compound	system	functional	remark	result
(CH3)2NNH2* → CH3N(CH2)NH2* + H* on Ru(0001) precovered with 2.9 CH2CHCH2/nm²	1.02 nm² cell	optB88-vdW//rev-vdW-DF2	the same calculation in rev-vdW-DF2 missed its lab check on clean surfaces' barriers	activation barrier relative to the adsorbed reactant 0.82 eV; change in apparent activation energy relative to the clean surface, both measured from the gas phase 0.82 eV
Ir(CH2CHCH2)3* dissociation to Ir(CH2CHCH2)2(CH2CHCH)* + H* at the (100) surface of iridium	-	r2SCAN+rVV10//rev-vdW-DF2	the same calculation in rev-vdW-DF2 missed its lab check	activation barrier relative to the adsorbed reactant 0.54 eV; apparent activation energy relative to the gas-phase reactant -1.68 eV
reaction MoH2Cp2* → MoH2(cyclo[CCHCHCHCH])(Cp)* + H* on Mo(110) precovered with 6.8 O per nm²	1.75 nm² cell	rev-vdW-DF2	this method missed its lab check on clean surfaces' barriers; an adsorbate's ring lies on the surface, and has nearly left its metal	activation barrier relative to the adsorbed reactant 1.26 eV
dissociation of adsorbed Rh(CH2CHCH2)(CO)2 into adsorbed Rh(CH2CHCH)(CO)2 and H on O-precovered Rh(211) (7.5 O atoms per nm²)	1.07 nm² cell	RPBE//rev-vdW-DF2	the layer rearranges into a higher form than its reference, and a lower one may exist	activation barrier relative to the adsorbed reactant 0.65 eV; apparent activation energy relative to the gas-phase reactant 0.45 eV